Computed values

Task: estimate the r2SCAN result for Cr5Ge3 (space group #140) (at 300 kelvin).
Answer: 100 × F_cubic/F_harmonic at classical thermal displacements 20, percent 4-phonon contribution to τ⁻¹ of heat-carrying phonons 10 and 100 × κC/(κP + κC) 20

Task: estimate the HSE06 with spin–orbit coupling result for mobile electrons in CuHg2GaS4 (space group #82).
Answer: S at carrier concentration 1e+18 cm⁻³ and T = 600 K -316 μV/K, S at carrier concentration 1e+19 cm⁻³ and T = 600 K -142 μV/K and S at carrier concentration 1e+20 cm⁻³ and T = 600 K -46 μV/K

Q: What does r²SCAN with spin–orbit coupling give for mobile electrons in Ca3(PO4)2 (space group #166)?
A: The maximum S²σ/τ at 300 K is 12 ×10¹⁰ W/(m K² s), the maximum S²σ/τ at 600 K is 33 ×10¹⁰ W/(m K² s) and the maximum S²σ/τ at 900 K is 54 ×10¹⁰ W/(m K² s).

Task: estimate the HSE06 with spin–orbit coupling result for electrons in Rb2(N3)I (space group P4/mbm).
Answer: maximum S²σ/τ at 300 K 6.1 ×10¹⁰ W/(m K² s), maximum S²σ/τ at 600 K 14 ×10¹⁰ W/(m K² s) and maximum S²σ/τ at 900 K 23 ×10¹⁰ W/(m K² s)

Q: What does r2SCAN give for LaGa3(BO3)4 (space group R32) (at 600 K)?
A: The 50% quantile of the κL-weighted phonon frequency distribution for a 100 nm grain size is 94 cm-1 and the 90% quantile of the κL-weighted phonon frequency distribution for a 100 nm grain size is 280 cm-1.

Task: estimate the r²SCAN+rVV10 result for C3H5LiO2 (space group P21/c).
Answer: average on-site IFC (Li) 85 N/m, average on-site IFC (H) 223 N/m, average on-site IFC (C) 836 N/m and average on-site IFC (O) 421 N/m

Q: What does HSE06 with spin–orbit coupling give for β-TeI (space group #12)?
A: The ni at 600 K is 3.3e+15 cm^-3 and the ni at 900 K is 2.2e+17 cm^-3.

Q: What does r²SCAN+rVV10 and r²SCAN give for BaAg2GeSe2S2 (space group #5) (remark: signs depend on the cell's orientation)?
A: The piezoelectric modulus d14 is 0.9 pC/N, the piezoelectric modulus d16 is 4.8 pC/N, the piezoelectric modulus d21 is 1.7 pC/N, the piezoelectric modulus d22 is -1.0 pC/N, the piezoelectric modulus d23 is 1.1 pC/N and the piezoelectric modulus d25 is -12.1 pC/N.

Q: What does r²SCAN with spin–orbit coupling give for electrons in X2-Y2SiO5 (space group C2/c)?
A: The S at carrier concentration 1e+18 cm⁻³ and T = 300 K is -430 μV/K, the S at carrier concentration 1e+19 cm⁻³ and T = 300 K is -237 μV/K, the S at carrier concentration 1e+20 cm⁻³ and T = 300 K is -82 μV/K and the S at carrier concentration 1e+21 cm⁻³ and T = 300 K is -19 μV/K.

Task: estimate the r²SCAN+U result for CaNiP2O7 (space group #2).
Answer: Ca-projected mean phonon frequency 201 cm-1, Ni-projected mean phonon frequency 199 cm-1, P-projected mean phonon frequency 648 cm-1 and O-projected mean phonon frequency 525 cm-1

Q: What does r2SCAN give for Ca2LaAgF8 (space group #139)?
A: The one-dimensional rms displacement of Ag atoms at 0 K is 0.044 angstrom, the one-dimensional rms displacement of Ca atoms at 0 K is 0.048 angstrom, the one-dimensional rms displacement of La atoms at 0 K is 0.034 angstrom and the one-dimensional rms displacement of F atoms at 0 K is 0.064 angstrom.

Task: estimate the HSE06 with spin–orbit coupling result for holes in Ca2MgBi2 (space group Cmc21).
Answer: S at carrier concentration 1e+18 cm⁻³ and T = 300 K 264 μV/K, S at carrier concentration 1e+19 cm⁻³ and T = 300 K 113 μV/K and S at carrier concentration 1e+20 cm⁻³ and T = 300 K 43 μV/K